| compound | case | theory | remark | result |
|---|---|---|---|---|
| NH2NH* dissociation to NHNH* + H* on F/Rh(111) with 11.9 F atoms/nm² | 1.01 nm² cell | rev-vdW-DF2 | not checked against measurements | reaction energy relative to isolated adsorbed species, without coadsorbate interactions 1.29 eV |
| amorphous Si3N4 with 4.3×10¹⁴ cm⁻² NH2 and 4.3×10¹⁴ cm⁻² NH | reaction NH2* + Si(OH)(OtBu)3 → C12H27O4Si* + NH3 (Si(OH)(OtBu)3 = tris(tert-butoxy)(hydroxy)silane), 1.16 nm² cell | r²SCAN+rVV10 | not checked against measurements; its edge-sharing tetrahedra may be unusually reactive; one patch of a glass that a learned potential made; the slab has a lower form | ΔE, separated reactants → separated products -1.51 eV; overall reaction energy, separated reactants to separated products (annealed surface) -1.71 eV |
| hydroxylated (-111) surface of monoclinic ZrO2, with 4.5 bridging OH groups per nm² | reaction O-H* + Ru(EtCp)2 → O-Ru(EtCp)* + EtCpH (Ru(EtCp)2 = bis(ethylcyclopentadienyl)ruthenium) at a full inhibitor layer of aniline (bound by aniline + OH* → C6H6N* + H2O; 2.3 per nm²), less one molecule per cell,, 1.33 nm² cell | optB88-vdW//r²SCAN+rVV10 | not checked against measurements; the separated products may be too high | ΔE, separated reactants → separated products 1.14 eV |
| CCHCHCCHO(ads) → CCHCHC(ads) + HCO(ads) on Ir(111) | - | RPBE//rev-vdW-DF2 | not checked against measurements | reaction energy relative to isolated adsorbed species, without coadsorbate interactions -0.36 eV |
| the reaction NH2* → NH* + H* on Cu(111) | - | RPBE//rev-vdW-DF2 | not checked against measurements | reaction energy relative to isolated adsorbed species, without coadsorbate interactions 0.52 eV |
| the reaction CCN* → C2* + N* on Si-terminated PtSi(011) (axes b < a < c) | - | rev-vdW-DF2 | not checked against measurements; the surface itself rearranges | reaction energy relative to isolated adsorbed species, without coadsorbate interactions 1.91 eV |
| amorphous Ta2O5 with 4.7 OH/nm² | reaction Mo(C6H6)2 → Mo(C6H6)* + C6H6, 1.27 nm² cell | optB88-vdW//r²SCAN+rVV10 | not checked against measurements; a structure isn't fully relaxed; one patch of a glass that a learned potential made; the slab has a lower form | ΔE, separated reactants → separated products 1.50 eV; overall reaction energy, separated reactants to separated products (annealed surface) 0.93 eV |
| amorphous SiO2 with 4.1 OH per nm² | reaction O-H* + TaCl5 → O-TaCl4* + HCl, 1.45 nm² cell | r²SCAN+rVV10 | not checked against measurements; one patch of a glass that a learned potential made; the slab has a lower form | energy of the adsorbed products relative to the separated reactants -1.14 eV; ΔE, separated reactants → separated products -0.92 eV; desorption energy E_des of the gas-phase product 0.22 eV |
| the reaction CH3C(CH2)NCHC* → CH2C(CH2)NCHC* + H* on Si-terminated NiSi2(111) | - | optB88-vdW//rev-vdW-DF2 | not checked against measurements | reaction energy relative to isolated adsorbed species, without coadsorbate interactions -0.26 eV |
| porous organosilicate glass (SiCOH) with a CH3:Si ratio of 2:3 (Si27C18O45H54 model) | reaction Si-CH3 + H2O → Si-OH + CH4 of one molecule with one Si-CH3 bond, at one 1.84 Å bond picked as typical, with the attacked Si bonded to 3 O and 1 C, and the leaving C to 3 H and 1 Si at angles of 111°, 111° and 112° to the bond | r²SCAN on r²SCAN+rVV10 geometries | the same calculation in r2SCAN+rVV10 missed its lab check on reaction energies; the glass is a bond-switching model | reaction energy (relative to the gas-phase molecule and pristine glass, by-product in the gas phase, negative if exothermic) -1.25 eV |
| loss of one H atom from adsorbed CH2CC to the Ru(0001) surface, leaving CHCC* and H* | - | r²SCAN+rVV10//rev-vdW-DF2 | not checked against measurements | reaction energy relative to isolated adsorbed species, without coadsorbate interactions -0.09 eV |
| elementary step CH3N(CH)CH3* → N(CH3)2* + CH* on NiAl(110) with mixed Al/Ni termination | - | RPBE//rev-vdW-DF2 | not checked against measurements | reaction energy relative to isolated adsorbed species, without coadsorbate interactions -0.05 eV |